Calculated properties

Within HSE06 on r2SCAN geometries, an H atom (of a hydroxyl; nearest O at 0.981 and 1.80 Å; its O has In at 2.08 Å (which has 6 O), In at 2.16 Å (5 O)) at interstitial H (charge -1; as a hydroxyl; nearest metals Ga at 2.4 Å, Ga at 2.4 Å, In at 2.6 Å, In at 2.7 Å and In at 2.9 Å) in InGaZnO4 quenched into the amorphous state at 3 K ps⁻¹ (remark: such values missed their lab check, which had only other elements; a learned potential made the glass; metals trap two of the electrons, and in HSE06 such forms are almost never as stable as charge +1) is found to have a quadrupolar coupling C_Q(²H) of 0.238 MHz and a η (EFG) of 0.08.